Simulation summary

Within DD-RSH-CAM, BaBON (space group R-3c) is found to have a calculated DD-RSH-CAM band gap of 5.19 eV.
Within DD-RSH-CAM, PbO2 (lead(IV) oxide) (space group P-3m1) is found to have a calculated DD-RSH-CAM band gap of 1.98 eV. In experiments on PbO2 (β, P42/mnm), the optical gap is 1.7 eV.